Simulation summary

| formula | symmetry | theory | result |
|---|---|---|---|
| ZnGa4 | P4/mmm | r²SCAN | elastic constant C$_{11}$ 72.0 GPa; elastic constant C$_{12}$ 47.7 GPa; elastic constant C$_{13}$ 48.4 GPa; elastic constant C$_{33}$ 124 GPa; elastic constant C$_{44}$ 0.5 GPa; elastic constant C$_{66}$ 22.6 GPa |
| SrFeNiP$_{2}$ | I$\bar{4}$m2 | r²SCAN | elastic constant C$_{11}$ 179 GPa; elastic constant C$_{12}$ 24.5 GPa; elastic constant C$_{13}$ 55.2 GPa; elastic constant C$_{33}$ 96.2 GPa; elastic constant C$_{44}$ 41.4 GPa; elastic constant C$_{66}$ 52.6 GPa |
| ordered Hf$_{1.5}$Zr$_{0.5}$Au | P4mm | r²SCAN | elastic constant C$_{11}$ 219 GPa; elastic constant C$_{12}$ 80.2 GPa; elastic constant C$_{13}$ 115 GPa; elastic constant C$_{33}$ 183 GPa; elastic constant C$_{44}$ 81.3 GPa; elastic constant C$_{66}$ 50.4 GPa |
| CoMn$_{3}$O$_{8}$ | P6$_{3}$mc | r²SCAN+U | elastic constant C$_{11}$ 313 GPa; elastic constant C$_{12}$ 107 GPa; elastic constant C$_{13}$ 92.5 GPa; elastic constant C$_{33}$ 230 GPa; elastic constant C$_{44}$ 83.1 GPa |
| C22H24N2O8 | P-1 | r²SCAN+rVV10 | elastic constant C$_{11}$ 23.4 GPa; elastic constant C$_{12}$ 10.3 GPa; elastic constant C$_{13}$ 23.0 GPa; elastic constant C$_{22}$ 14.0 GPa; elastic constant C$_{23}$ 7.6 GPa; elastic constant C$_{33}$ 53.2 GPa |
| C$_{5}$H$_{15}$NO$_{6}$P$_{2}$ | P$\bar{1}$ | r²SCAN+rVV10 | elastic constant C$_{11}$ 42.2 GPa; elastic constant C$_{12}$ 3.0 GPa; elastic constant C$_{13}$ 9.1 GPa; elastic constant C$_{22}$ 38.1 GPa; elastic constant C$_{23}$ 9.8 GPa; elastic constant C$_{33}$ 23.6 GPa |
| FrGdO$_{2}$ | P6$_{3}$/mmc | r²SCAN | elastic constant C$_{11}$ 181 GPa; elastic constant C$_{12}$ 58.1 GPa; elastic constant C$_{13}$ 32.4 GPa; elastic constant C$_{33}$ 138 GPa; elastic constant C$_{44}$ 19.6 GPa |
| PtGaO$_{2}$ | R$\bar{3}$m | r²SCAN | elastic constant C$_{11}$ 329 GPa; elastic constant C$_{12}$ 136 GPa; elastic constant C$_{13}$ 114 GPa; elastic constant C$_{33}$ 662 GPa; elastic constant C$_{44}$ 58.8 GPa; elastic constant C$_{14}$ 2.6 GPa |
| SnO | Pbcm | r²SCAN+rVV10 | elastic constant C$_{44}$ 52.1 GPa; elastic constant C$_{55}$ 21.4 GPa; elastic constant C$_{66}$ 1.1 GPa |
| Y$_{4}$SiSe$_{3}$ | I4/mmm | r²SCAN | elastic constant C$_{11}$ 199 GPa; elastic constant C$_{12}$ 23.7 GPa; elastic constant C$_{13}$ 23.2 GPa; elastic constant C$_{33}$ 173 GPa; elastic constant C$_{44}$ 35.2 GPa; elastic constant C$_{66}$ 37.8 GPa |
| PdPtAl$_{2}$ | P2$_{1}$ | r²SCAN | elastic constant C$_{11}$ 302 GPa; elastic constant C$_{12}$ 128 GPa; elastic constant C$_{13}$ 125 GPa; elastic constant C$_{22}$ 300 GPa; elastic constant C$_{23}$ 130 GPa; elastic constant C$_{33}$ 302 GPa |
| Ca$_{4}$Ta$_{6}$O$_{19}$ | I23 | r²SCAN | elastic constant C$_{11}$ 207 GPa; elastic constant C$_{12}$ 50.4 GPa; elastic constant C$_{44}$ 17.0 GPa |